First-principles data

At the PBEsol level, RuFeNiAl (space group F-43m) (remark: doubtful: it includes the strain energy of another functional's geometry) shows a ΔHf of -0.27 eV per atom. At the MACE-MPA-0 (machine-learned potential) level, tetragonal ZnSnS₂ (space group P4mm) (remark: doubtful: it includes the strain energy of another functional's geometry) shows a ΔHf of -0.30 eV per atom. At the WC level, rhombohedral Zn₂SnGeO₆ (space group R3) (remark: doubtful: it includes the strain energy of another functional's geometry) shows a ΔHf of -1.59 eV per atom. At the PBE level, monoclinic CoCu (space group C2/m) (atomic ordering with C2/m symmetry) shows a ΔHf of 0.12 eV per atom. At the MS2 level, orthorhombic Ba₂ZrTiO₆ (space group Amm2) (remark: doubtful: it includes the strain energy of another functional's geometry) shows a ΔHf of -3.38 eV per atom. At the r2SCAN level, orthorhombic Hg₂Cd₂SeTe₃ (space group Pmmm) shows a ΔHf of -0.24 eV per atom. According to rev-vdW-DF2, orthorhombic Sn₃C₂ (space group Imm2) has a ΔHf of 0.90 eV per atom. At the PBE level, tetragonal V₁₀CoBiSb₄ (space group I422) shows a ΔHf of 0.03 eV per atom. At the PBEsol level, tetragonal PbCuH₄ (space group P4/mmm) shows a ΔHf of 0.40 eV per atom. According to PBE, orthorhombic ordered Pt₂Si₀.₅Ge₂.₅ (space group Imm2) has a ΔHf of -0.01 eV per atom. At the r2SCAN level, KAlSiO4 (space group P31c) shows a ΔHf of -3.07 eV per atom. As measured, KAlSiO4 (kaliophilite) has a formation enthalpy of -3.1459 eV/atom (298.15 K). According to PBE, monoclinic Mg₂HgIn₂Pb (space group Pm) (remark: doubtful: it includes the strain energy of another functional's geometry) has a ΔHf of -0.05 eV per atom.